First-principles data

When CaLaCo (P-3m1) is calculated with DFT (r2SCAN), the logarithmic volume derivative of the magnetic moment is 0.54 and the inverse volume compressibility is 27.3 GPa.